{"compound": "tetragonal MnCo3Pt2Ni2", "space_group": "P-4m2", "system": "at 8 GPa", "method": "r2SCAN", "volume [Å³/atom]": 11.9}
{"compound": "orthorhombic Pt5Zn3", "space_group": "Cmmm", "system": "+1% uniaxial strain along [001]", "method": "r2SCAN", "volume [Å³/atom]": 14.6}